Calculated properties

Formula, Symmetry, System, Theory, Remark, Result
Sr2Rh3Zn, R-3m, on the lattice of La2Rh3Zn, HSE06, -, "near-Fermi-level density of states (DOS, window half-width ≈ 0.2 eV) 0.294 states/eV per atom"
Al2C2HfSc3, P3m1, on the lattice of Sc3HfSn2C2, mBEEF, -, "near-Fermi-level density of states (DOS, window half-width ≈ 0.2 eV) 0.451 states/eV per atom"
MoSi2V5, P-4m2, -, OFR2, "doubtful: the average over energy may be far from the value at the Fermi level itself, and can even change the other way", "near-Fermi-level density of states (DOS, window half-width ≈ 0.2 eV) 1.222 states/eV per atom"
AsOSc2, R-3m, -, TM, -, "near-Fermi-level density of states (DOS, window half-width ≈ 0.2 eV) 0.430 states/eV per atom; avg. Fermi velocity v_F 4.362 10⁵ m/s"
Ba2CuZn, R3m, -, vdW-DF, -, "near-Fermi-level density of states (DOS, window half-width ≈ 0.2 eV) 0.766 states/eV per atom; avg. Fermi velocity v_F 4.180 10⁵ m/s"
In4SrY, I-4m2, -, HSE06, -, "near-Fermi-level density of states (DOS, window half-width ≈ 0.2 eV) 0.489 states/eV per atom"
Au3F2S, Immm, +0.8% uniaxial strain along [100], rVV10, -, "near-Fermi-level density of states (DOS, window half-width ≈ 0.2 eV) 0.274 states/eV per atom; strain energy per atom 0.185 meV atom⁻¹; tension-positive uniaxial stress 0.459 GPa"
Al2CuNiPt2Ti2, P-4m2, -, LDA, -, "near-Fermi-level density of states (DOS, window half-width ≈ 0.2 eV) 0.658 states/eV per atom"
CuSbZn, Cmcm, on the lattice of CuZnBi, optB88-vdW, -, "near-Fermi-level density of states (DOS, window half-width ≈ 0.2 eV) 0.293 states/eV per atom"
Co2GeLaSi, I4mm, -, r2SCAN, -, "near-Fermi-level density of states (DOS, window half-width ≈ 0.2 eV) 0.640 states/eV per atom; Drude plasma energy ħω_p averaged over directions 3.870 eV; ħω_p,ab 3.055 eV; Drude ħω_p (c-axis component) 5.123 eV; product of resistivity and electron mean free path, averaged over directions 14.90 10⁻¹⁶ Ω m²; bulk resistivity × MFP, basal plane 21.40 10⁻¹⁶ Ω m²"
PdPt2Sb2, R-3m, -, PBEsol, -, "near-Fermi-level density of states (DOS, window half-width ≈ 0.2 eV) 0.366 states/eV per atom"
Ni2B (dinickel boride), I4/mcm, -1.2% uniaxial strain along [001], HISS, -, "near-Fermi-level density of states (DOS, window half-width ≈ 0.2 eV) 0.343 states/eV per atom; strain energy per atom 1.285 meV atom⁻¹; tension-positive uniaxial stress -3.800 GPa"